When Hf<sub>2</sub>GaBi<sub>3</sub> in P-4m2 is calculated with WC, the electronic DOS in a window of about ±0.2 eV centered on the Fermi energy is 0.460 states/eV per atom. When PdIn<sub>2</sub> in I4/mcm (+1.6% biaxial strain in the (100) plane, other dimensions held) is calculated with GGA-PBEsol (remark: doubtful), the electronic DOS in a window of about ±0.2 eV centered on the Fermi energy is 0.379 states/eV per atom. We ran r2SCAN+rVV10 on Zr4NiPd in P4/mmm and found that its electronic DOS in a window of about ±0.2 eV centered on the Fermi energy is 0.754 states/eV per atom. We ran BLYP on Au2AgZn in P4/mmm (at 6 GPa) and found that its electronic DOS in a window of about ±0.2 eV centered on the Fermi energy is 0.276 states/eV per atom and its ⟨v<sub>F</sub>⟩ is 11.29 10⁵ m/s. When HfNi5 in Cmmm (+3% biaxial strain in the (100) plane) is calculated with r²SCAN (remark: doubtful: the average over energy may be far from the value at the Fermi level itself, and can even change the other way), the electronic DOS in a window of about ±0.2 eV centered on the Fermi energy is 1.012 states/eV per atom. We ran r2SCAN+rVV10 on YCo<sub>2</sub>SiAs in I4mm and found that its electronic DOS in a window of about ±0.2 eV centered on the Fermi energy is 0.433 states/eV per atom, its spin polarization near E<sub>F</sub> is 9.27 % and its largest local spin magnetic moment μ<sub>spin</sub> is 0.790 Bohr magnetons. We ran r2SCAN+SOC on beta-tungsten diphosphide (+1% biaxial strain in the (001) plane) and found that its electronic DOS in a window of about ±0.2 eV centered on the Fermi energy is 0.181 states/eV per atom, its E<sub>strain</sub> is 3.823 meV/atom and its mean biaxial stress (tension positive) is 4.037 GPa. We ran rev-vdW-DF2 on Mn<sub>5</sub>As in Cmmm (remark: doubtful) and found that its electronic DOS in a window of about ±0.2 eV centered on the Fermi energy is 0.918 states/eV per atom, its spin polarization near E<sub>F</sub> is 5.91 % and its largest local spin magnetic moment μ<sub>spin</sub> is 2.327 Bohr magnetons. We ran HSE12s on PdAuZn in I4mm (+1.5% biaxial strain in the (001) plane) and found that its electronic DOS in a window of about ±0.2 eV centered on the Fermi energy is 0.281 states/eV per atom, its ⟨v<sub>F</sub>⟩ is 10.30 10⁵ m/s, its E<sub>strain</sub> is 1.821 meV/atom and its mean biaxial stress (tension positive) is 1.207 GPa. When AuMgCuZn in F-43m is calculated with GGA-PBEsol, the electronic DOS in a window of about ±0.2 eV centered on the Fermi energy is 0.260 states/eV per atom, the ⟨v<sub>F</sub>⟩ is 12.63 10⁵ m/s, the elastic stiffness constant C<sub>11</sub> is 110.4 GPa, the elastic stiffness constant C<sub>12</sub> is 115.6 GPa, the elastic stiffness constant C<sub>44</sub> is 82.13 GPa and the direction-averaged Drude plasma frequency is 8.621 eV. We ran MS2 on TiTaAl6 in P4/mmm and found that its electronic DOS in a window of about ±0.2 eV centered on the Fermi energy is 0.271 states/eV per atom. When La<sub>2</sub>CoRh<sub>2</sub>Ni in C2/m (-0.8% uniaxial strain along [010]) is calculated with LDA, the electronic DOS in a window of about ±0.2 eV centered on the Fermi energy is 0.802 states/eV per atom. We ran HSE on Ta3Cu2 in I4/mmm (at 4 GPa) and found that its electronic DOS in a window of about ±0.2 eV centered on the Fermi energy is 0.438 states/eV per atom. We ran GGA-PBEsol on Hf<sub>2</sub>Zn in I4/mmm and found that its electronic DOS in a window of about ±0.2 eV centered on the Fermi energy is 0.750 states/eV per atom, its ⟨v<sub>F</sub>⟩ is 3.901 10⁵ m/s, its direction-averaged Drude plasma frequency is 4.329 eV, its in-plane Drude plasma frequency is 4.709 eV, its c-axis Drude plasma frequency is 3.447 eV and its product of resistivity and electron mean free path, averaged over directions is 12.12 10⁻¹⁶ Ω m². When Sc<sub>6</sub>O in P-31m (at 1.5 GPa) is calculated with optB88-vdW, the electronic DOS in a window of about ±0.2 eV centered on the Fermi energy is 1.472 states/eV per atom. When Ti<sub>6</sub>InSn<sub>2</sub> in P-62m is calculated with HSE, the electronic DOS in a window of about ±0.2 eV centered on the Fermi energy is 0.545 states/eV per atom.